With ωB97X-D3(BJ), we obtain for gaseous Ga(allyl)3⁻ (doublet, anion of: tris(allyl)gallium) a net atomic charge of gallium in the Hirshfeld scheme of 0.15 e, a least positive Hirshfeld charge on one allyl ligand of -0.39 e, a most positive Hirshfeld charge on one allyl ligand of -0.38 e, a spin population (Hirshfeld) of the gallium atom of 0.69, a lowest Hirshfeld spin population on one allyl ligand of 0.10 and a highest Hirshfeld spin population on one allyl ligand of 0.11.

Calculations on the reaction AsH3(g) → AsH2* + H* (dissociative adsorption) at the two atoms of one dimer (bare Si and bare Si) on bare Si$_{0.75}$Ge$_{0.25}$(001)-2×1 surface (surface supercell of 2.41 nm²) with rev-vdW-DF2//r2SCAN+rVV10 (remark: not checked against measurements; one random arrangement of the alloy) yield an adsorption energy before reaction (negative if bound) of -0.83 eV and an E(product) − E(separated reactants) of -2.21 eV.

With B2GP-PLYP-D3(BJ)//ωB97X-D3(BJ), we obtain for the gas-phase dissociation SbMe2(SMe) → SbMe2 + SMe (remark: not checked against measurements) a bond cleavage energy at 0 K of 2.53 eV.

Calculations on an interstitial H atom beneath the Ir(100) surface (H coverage of 1.7 atoms/nm², most favorable site 2.15 to 4.3 Å beneath the surface) with r2SCAN+rVV10 on rescaled rev-vdW-DF2 geometries (remark: the same calculation in rev-vdW-DF2 missed its lab check on pure metals; the real surface reconstructs, unlike this one) yield a H solution energy relative to half a gas-phase H$_2$ molecule (negative if exothermic) of 0.93 eV.

With r2SCAN, we obtain for Mg diffusing interstitially in diamond-cubic germanium (path: the lowest for long-range travel, charge +2) (remark: this method missed its lab check) a lowest principal value of the migration dipole tensor, P$_{saddle}$ − ⟨P$_{ground}$⟩ with the ground state averaged over its orientations (positive when it dilates the lattice) of -0.8 eV, a middle principal value of the elastic dipole difference between the transition state and the orientational average of the ground state, positive for expansion of 4.0 eV and a ΔP$_{max}$, largest principal elastic dipole of the transition state after subtracting the orientation-averaged ground-state dipole (positive for dilatation of the crystal) of 4.0 eV.

With LDA, we obtain for rocksalt MgO with 2 Mg replaced by Be in a supercell of 16 formula units (one quasi-random cell, (001) film at +1% biaxial strain, space group P1, pseudocubic axes a ≤ b, single domain at 0 K and fixed strain) (remark: the same calculation in r2SCAN+rVV10 missed its lab check; r2SCAN+rVV10 misses the rise in permittivity seen in real (Be,Mg)O films) a mean static relative permittivity of 10.1, a zero-frequency dielectric constant for E ⊥ film plane of 8.99, an ε$_a$(0) of 10.3, a b-axis static dielectric constant of 10.9 and a static permittivity ε$_c$ of 8.99.

Calculations on an O atom (bonded to 2 In and 2 Zn; 2.76 Å from the defect) at an O vacancy (charge +2; the missing O was bonded to 2 In, 1 Ga and 1 Zn; nearest metals Zn at 2.2 Å, Ga at 2.4 Å, In at 2.4 Å, In at 2.6 Å and Zn at 3.5 Å) in amorphous indium gallium zinc oxide with an atomic ratio of In:Ga:Zn = 2:1:1 with r2SCAN (remark: such values missed their lab check; a learned potential made the glass) yield a ¹⁷O quadrupolar coupling constant C_Q of 1.71 MHz and an EFG asymmetry parameter η of 0.50.

With PBEsol, we obtain for a single Al adatom at an Co-substituted A-type step of Al(111), with every second edge atom replaced by Co (remark: the same calculation in r2SCAN+rVV10 missed its lab check on metal adatoms; the clean slab's structure differs between functionals; the added element's arrangement is assumed; one such structure, met by chance) an adsorption energy relative to the gas-phase atom after incorporation into or restructuring of the surface of -4.454 eV.

Calculations on SiH$_3$/CoSi$_2$(111) (Si termination, CO precoverage 3.6 nm⁻²) (A = 1.12 nm²) with r2SCAN+rVV10//rev-vdW-DF2 (remark: the same calculation in rev-vdW-DF2 missed its lab check on clean surfaces) yield a formation energy (reference species: SiH$_4$(g), H$_2$(g)) of -0.72 eV and a weakening of adsorption relative to the clean surface (positive if weaker) of 0.29 eV.

Calculations on Heusler GaCu$_2$Sc (space group Fm$\bar{3}$m) (structure optimized with r2SCAN) with HSE06 + Boltzmann transport with a constant mean free path (remark: not checked against measurements) yield an orbital contribution to the transverse MR ratio (3-axis avg., B·λ = 100 T·nm) of 0.88 %, an orbital contribution to the transverse MR ratio (3-axis avg., B·λ = 1000 T·nm) of 44 %, a longitudinal orbital MR (three-axis average, field × mean free path = 100 T nm) of 0.35 % and a longitudinal orbital MR (three-axis average, field × mean free path = 1000 T nm) of 6.1 %.

With DD-r2SCAN, we obtain for the point defect Cl$_{\mathrm{O}}$ in monoclinic gallium sesquioxide (most stable configuration of each charge state) (remark: not checked against measurements) a ΔV$_{rel}$ (q = +1, E$_F$ = E$_V$) of 9.6 Å^3, a ΔV$_{rel}$ (q = +1, E$_F$ = E$_C$) of 16.7 Å^3, a biaxial strain coefficient of the formation energy ((001) plane, tensile strain positive) in charge state +1, Fermi energy at the valence-band maximum of -103 meV/% and a strain sensitivity of the charged-state formation energy at the VBM, q = +1, uniaxial tensile stress along [100], signed per unit tensile strain of -7 meV/%.

Calculations on the gas-phase dissociative ionization e⁻ + SiH2Me2 → SiHMe2 + H⁺ + 2 e⁻ with CCSD(T)//ωB97X-D3(BJ) (remark: not checked against measurements) yield a thermochemical threshold at 0 K of 17.58 eV.

Calculations on the reaction O-H* + CoCp2 → O-Co(C5H5)* + CpH (CoCp2 = bis(cyclopentadienyl)cobalt) at a full inhibitor layer of bis(dimethylamino)dimethylsilane (bound by SiMe2(NMe2)2 + H* → SiC4H12N* + C2H7N; 0.7 per nm²) on methyl-functionalized amorphous SiO$_2$ (model of SiOCH) with 2.8 Si-CH$_3$/nm² and 1.4 OH/nm² (1.45 nm² surface unit cell, gas-phase pressure of 10 Pa) with transition-state theory on optB88-vdW//r2SCAN+rVV10 (remark: not checked against measurements; from a constrained structure, not a true saddle; one patch of a glass that a learned potential made; the slab may have a lower form; with estimated vibrations) yield an E$_a$(from adsorbed state, 250 °C) in the Arrhenius rate law of 1.61 eV, a log10 of the forward rate constant from the adsorbed state (s⁻¹) at 250 °C of -3.5, a lg(k$_{rev}$/s⁻¹), T = 250 °C of 6.1 and a log10 of the reaction probability at 250 °C of -12.9.

With r2SCAN on HSE06 geometries, we obtain for V$_{\mathrm{O}}$-F$_{\mathrm{O}}$ in ordered Hf$_{0.5}$Zr$_{0.5}$O$_2$ (space group Pc) (polar orthorhombic phase, Hf and Zr in alternate (001) planes, charge 0, spin 1/2, on the O site with 2 Hf and 1 Zr at a mean 2.11 Å and the O site with 2 Hf and 2 Zr at a mean 2.19 Å, about C1 symmetry, nucleus: F with 2 Hf at 2.19 to 2.28 Å, 1 Zr at 2.31 Å and 1 O at 2.50 Å, part of the defect, 5.12 Å from the atom with the most spin) a spin density integrated over the atom's Voronoi cell of 0.006 electrons.

With r2SCAN-D4/SMD//B3LYP-D4, we obtain for the aqueous oxidation of the Si-H bond of Si(SiH3)(CH3)(OH)-H (a cluster model of silicon with carbon) by H2O2 (3 further explicit waters, etchant at 1 mol/L, multistep oxidation) (remark: this method missed its lab check) a reactant-complex free energy at 25 °C, referenced to the free reactants of 17.8 kJ/mol, a G(adduct intermediate) − G(separated reactants) at 25 °C of 76.7 kJ/mol, a free energy of the second transition state (H–O bond forming, Si–H and O–O bonds breaking, hydrogen transfer) with respect to the isolated reactants at 25 °C of 81.4 kJ/mol and a ΔG of the product complex vs. separated reactants (25 °C) of -429.1 kJ/mol.

With rev-vdW-DF2, we obtain for solid Zr(C11H19O4)2(NEt2)2 (C11H19O4 has SMILES CC(C)(C)OC(=O)C=C([O-])OC(C)(C)C) (molecular crystal, P$\bar{1}$, Z = 4 per primitive cell, hypothetical packing taken from the Hf analogue, ordered model of a disordered structure) (remark: this method missed its lab check on differences between like compounds; this functional's sublimation energies depend on the pseudopotentials) a static sublimation energy without vibrational contributions of 170.7 kJ/mol, a sublimation enthalpy at 298 K, estimated as the static lattice energy magnitude minus 2RT of 165.8 kJ/mol, a rigid-molecule static sublimation energy (in-crystal molecular geometry) of 173.3 kJ/mol and a ΔE$_{relax}$ (isolated molecule, crystal geometry → optimized geometry) of -2.6 kJ/mol.

With r2SCAN, we obtain for interstitial H in amorphous InGaZnO4 (charge 0, with H bonded to Zn at 1.73 Å, Zn at 1.76 Å, In at 2.35 Å, and 2.26 Å from the nearest O) (remark: a learned potential made the glass) a H Bader charge of -0.22 e.

With r2SCAN with HSE06 band edges, we obtain for the point defect H$_{\mathrm{O}}$ in hexagonal germanium(IV) oxide (remark: the host's gap may be too narrow; the carriers probably lie mostly on the host's atoms; this method missed its lab check) a donor level (+/0) above E$_v$ of 4.26 eV, a donor level (+/0) below E$_c$ of 1.23 eV, an acceptor level (0/-) above E$_v$ of 4.53 eV and an acceptor level (0/-) below E$_c$ of 0.96 eV.

With ωB97M-V//ωB97X-D3(BJ), we obtain for the gas-phase dissociative electron attachment e⁻ + HfCl2(NEtMe) → HfCl2 + NEtMe⁻ (remark: not checked against measurements) a thermochemical threshold at 0 K of 3.34 eV.

Calculations on aniline adsorbed on clean copper (111) surface (supercell area of 0.88 nm²) with r2SCAN+rVV10 yield a molecular adsorption energy (negative if bound) of -1.18 eV.

With PBEsol, we obtain for La,Ge-codoped polar orthorhombic (Pca2_1) HfO$_2$ with La on 12.5% and Ge on 6.25% of the cation sites and compensating vacancies on 3.12% of the O sites (fully relaxed, one Hf$_{26}$La$_4$Ge$_2$O$_{62}$ special quasirandom structure (SQS), single-domain, x_1 along the long axis and x_3 along P, with P referenced to fluorite) (remark: not checked against measurements; the polar phase is strongly distorted) a film piezoelectric modulus d33,f under substrate clamping, along c of -2.56 pm/V.

Calculations on H diffusing interstitially in body-centered cubic molybdenum (path: the lowest for long-range travel) with PBEsol yield a migration barrier E$_m$ of 0.16 eV.

Calculations on the binding of H$_2$PO$_2$⁻ to [Zr(OH)$_4$(H$_2$O)$_2$] in water with uptake of one H⁺ to form [Zr(H$_2$PO$_2$)(OH)$_3$(H$_2$O)$_2$] and H$_2$O (ligand, in any protonation state: hypophosphite) with ωB97M-V/SMD//B3LYP-D4 with no outer waters and a literature proton hydration energy (remark: not checked against measurements, and ωB97M-V/SMD's mean absolute error on binding constants is 8.1 log units) yield a log10 equilibrium constant (25 °C) of 11.8 and a standard reaction Gibbs energy at 25 °C of -67.1 kJ/mol.

Calculations on the point defect Cu$_{\mathrm{Hf}}$ in m-hafnium(IV) oxide (charge +1, spin 1, about C1 symmetry, nucleus: Cu with 4 O at 1.80 to 1.84 Å, part of the defect, 1.84 Å from the atom with the most spin) with PBEsol on HSE06 geometries (remark: transition-metal guests' couplings missed their lab check; a lower, rearranged state exists; the ground state is unsure) yield a Fermi contact contribution to the ⁶³Cu hyperfine coupling of -33.1 MHz and a ⁶³Cu anisotropic hyperfine constant b (A∥ = a + 2b) of 12.1 MHz.